crystal  space group  method  result
Pd2Al5  C2/c  r2SCAN  reflectance dip wavelength 570 nm; minimum reflectance of the dip 57 %
C24H20Cl2N4  P-1  r²SCAN+rVV10  number of electrons in occupied 2p states per C atom 2.7; occupied C 2p band center relative to the valence band maximum -4.95 eV; number of electrons in occupied 1s states per H atom 0.7; occupied H 1s band center relative to the valence band maximum -5.41 eV; number of electrons in occupied 2p states per N atom 3.5; occupied N 2p band center relative to the valence band maximum -3.28 eV
RaSr(O2)2  C2/m  r²SCAN shifted to the HSE06 gap  photon energy at which the direct absorption coefficient reaches 1 μm⁻¹ 4.85 eV; theoretical energy difference ΔE (absorption onset minus band gap) 0.38 eV; photon energy at which the direct absorption coefficient reaches 10 μm⁻¹ 5.23 eV; coefficient of direct absorption for 589 nm light 0.00 per μm; theoretical maximum power conversion efficiency of a 0.5 μm thick solar cell from direct absorption 0.0 %
Y3Mg3Au2Ga  P-62m  r2SCAN  density ρ 6.53 g cm⁻³